crystal & space group & system & method & remark & result \\
\hline
ordered LaSe0.8S0.2 & I4/mmm, no. 139 & - & DFT-PBEsol & - & density of states N(E) averaged over approximately EF ± 0.2 eV 0.580 states/eV per atom; Voigt–Reuss–Hill shear modulus 36.76 GPa; Young's modulus (Voigt–Reuss–Hill average) 95.53 GPa; stiffness matrix element C11 126.6 GPa; stiffness matrix element C12 91.04 GPa; stiffness matrix element C13 19.68 GPa \\
PtPd5As & P4/mmm, no. 123 & - & r2SCAN+SOC & - & density of states N(E) averaged over approximately EF ± 0.4 eV 0.715 states/eV per atom \\
ordered Ga0.5Al0.5Sb & Cm, no. 8 & - & DFT-PBEsol & - & hole conductivity effective mass (directional harmonic mean) 0.079 m0 \\
TaTe4 & C2/c & Ag substituting for Ta, 1 in 6 & r2SCAN+SOC & doubtful: it includes the strain energy of another functional's geometry & energy of substitution 2.04 eV \\
In2Al6As6BiSb & Cm, no. 8 & - & DFT-HSE06 & - & mass density 4.670 g/cm^3; mean nearest-neighbour (NN) spacing 2.516 Å; unit cell dimension a 28.48 Å; cell parameter along the b axis 4.181 Å; unit-cell parameter c 7.234 Å; conventional unit cell angle β 104.7 degrees \\
Au2SnBi2(010) & P21/m, no. 11 & 8.6 Å film & DFT-r2SCAN & doubtful & density of states N(E) averaged over approximately EF ± 0.2 eV 0.347 states/eV per atom \\
CaBiS2Br & C2/m & (100) surface, 13.2 Å film & DFT-r2SCAN & - & ionization potential 5.77 eV \\
Cs2BrClF2 & I4mm & neutral Cs vacancy (site 1 of 2), 30-atom cell, from the pure elements & DFT-HSE06 & doubtful: it includes the strain energy of another functional's geometry & formation enthalpy 5.82 eV \\